Computed values

MgPtPdAl in F-43m; SCAN+rVV10; formation energy: -1.08 eV/atom
N2SeS2O2 in C2/c, under 1.5 GPa; SCAN+rVV10; calculated band gap: 1.47 eV
NbAu in Pmma; PBEsol; phonon-limited resistivity at 300 K: 16.8 μΩ cm
Ga3AlN2P2 in Cmm2; r²SCAN-L; volume: 15.4 Å³/atom
Ta5V in P-3m1; RPA@r²SCAN; formation energy: 0.04 eV/atom
RuCoNiAl3 in P4mm, (110)-plane biaxial strain: -1%; LAK; density of states within about 0.2 eV of the Fermi level: 0.313 states/eV per atom
SbTe2 in C2/m; HSE06+D3(BJ); calculated smallest direct gap: 0.442 eV
AuGa7 in Fm-3m; HSE06; calculated band gap: 0.00 eV
CsRbAuSb in P2_1/m; r2SCAN; hole mass (harmonic mean over directions): 1.976 m_e
Rh3PtGa2 in P2/m, (001)-plane biaxial strain: +2%; HISS; calculated band gap: 0.00 eV
LiAgPb2I6 in R3, under 6 GPa; HSE06; calculated band gap: 3.22 eV
ZrNbAlC in P63mc; PBEsol; elastic constant C33: 256.4 GPa; elastic constant C44: 121.2 GPa; Poisson's ratio (Hill average): 0.222; longitudinal speed of sound in a polycrystal: 7.121 km/s; transverse speed of sound in a polycrystal: 4.255 km/s; elastic Debye temperature: 562.1 K